Simulation summary

## Ba2ZnSeO6 in No. 225
B1WC results
computed band gap: 1.23 eV

## In2AsPSe8 in No. 1
HSE06+D3(BJ) results
computed band gap: 1.15 eV

## rubidium magnesium hydride in No. 166
DD-RSH-CAM results
computed band gap: 5.20 eV

## Ga2Al2As3Sb in Amm2
PBEsol results
remark: doubtful: the gap is so narrow that the bands may be crossed or inverted
computed band gap: 0.09 eV

## GeGa2O4 in Ama2
HSE12 results
computed band gap: 5.06 eV

## BaSrAl4S4Se4 in C222
PBEsol+D3 results
computed band gap: 3.33 eV

## germanium ditelluride in No. 14, with the lattice vectors of SiTe2
LDA results
computed band gap: 0.00 eV
lab value: GeTe2 (phase not stated): optical gap 0.7 eV (film, crystallised by annealing at 200 C, 100 nm thick, Tauc plot)

## LuHf2NbO8 (lutetium hafnium niobium oxide) in No. 82
r2SCAN results
computed band gap: 3.75 eV

## MnHfF6 in R-3
HISS results
computed band gap: 6.94 eV

## Ca2CuO2F2 in No. 139
optB86b-vdW+U results
computed band gap: 0.00 eV

## Cd6S3Se2Te in No. 157
M06-2X results
computed band gap: 3.82 eV

## Na2Bi2O2SSe in No. 99, -0.75% axial strain in the [001] direction
HSE06 results
computed band gap: 1.60 eV

## BaNiSn3 intermetallic in No. 107, biaxially strained by +1% in the (001) plane
vdW-DF-cx results
computed band gap: 0.00 eV

## Ge2SiC in No. 115, at 6 gigapascals
LDA results
computed band gap: 0.00 eV

## Zn2CdHgS3Se in No. 6, biaxially strained by +2.4% in the (001) plane
r2SCAN results
computed band gap: 0.95 eV

## ReAg8 intermetallic in No. 139, with the lattice vectors of RePt8
optB86b-vdW+SOC results
computed band gap: 0.00 eV

## GaAl7Sb8 in P3m1
r2SCAN0 results
computed band gap: 2.06 eV

## MgSc2GeO6 in R3, on the lattice of MgSc2SnO6
HISS results
computed band gap: 6.53 eV

## Sc2B2O4SeS in No. 8, with the lattice vectors of Y2B2O4SeS
DD-PBE0+SOC results
computed band gap: 3.53 eV

## RaAl2Br6 (radium aluminum bromide) in No. 146
rVV10 results
computed band gap: 3.27 eV

## wurtzite aluminum antimonide, biaxially strained by -0.75% in the (0001) plane
HSE06 results
computed band gap: 1.65 eV
lab value: unstrained AlSb (cubic, F-43m): band gap 1.62 eV (298 K)

## BaAu2SiTe3Se in No. 1
evGW0@r2SCAN results
computed band gap: 1.65 eV

## Sn2ZrS3Se3 in No. 156, at 2 gigapascals
evGW0@r2SCAN results
computed band gap: 1.32 eV

## YCd2SbO6 in No. 146, with the lattice vectors of YCd2AsO6
rev-vdW-DF2 results
computed band gap: 2.34 eV